| formula | space group | case | method | frequency of the lowest Γ-point optical mode (negative values denote imaginary frequencies) [1/cm] |
|---|---|---|---|---|
| GaS | - | atomically thin sheet | optB88-vdW | 73.59 |
| TiZrGe2Se8 | Immm, orthorhombic | - | MACE-MPA-0 (machine-learned potential) | -83.28 |
| ordered InSe0.5S0.5 | R3m, rhombohedral | uniaxial [0001] strain of +1.5% | PBE+D3(BJ) | 40.85 |
| AlAgRhRu | F-43m, cubic | - | SevenNet-0 (machine-learned potential) | 83.37 |
| Ta3Cr2HfN6 | Pmm2, orthorhombic | - | MACE-MPA-0 (machine-learned potential) | -53.29 |
| HfSSe | - | atomically thin sheet, under an in-plane biaxial strain of +2.4% | PW91 | 98.58 |
| Sr2HfNbO6 | P4/mmm | - | SevenNet-l3i5 (machine-learned potential) | 31.96 |
| HfPtS4 | P2/m | - | PET-OMat-S+D3(BJ) (machine-learned potential) | -41.78 |
| La2O3 | P-3m1, trigonal | (10-10) in-plane biaxial strain of +1.2% | PET-MAD-S 1.6 (machine-learned potential) | 91.20 |
| ordered Sn0.25Ge0.75 | P6_3mc, hexagonal | (0001) in-plane biaxial strain of -0.5% | r2SCAN | 41.41 |
| Nb2LiKO6 | R3, rhombohedral | - | MACE-MPA-0 (machine-learned potential) | 45.82 |
| Cd2SeTe | P3m1 | +3% biaxial strain in the (0001) plane | PBE | 31.74 |
| ordered AlAs0.25Sb0.75 | Amm2, orthorhombic | - | PBEsol | 46.32 |
| Ga4AsP3 | Amm2 | - | PBE | 68.57 |
| ZrTiNi4Si4 | Cmmm, orthorhombic | - | MACE-MPA-0 (machine-learned potential) | 108.1 |
| In2AlAs2Sb | P3m1 | - | MACE-MPA-0 (machine-learned potential) | 32.58 |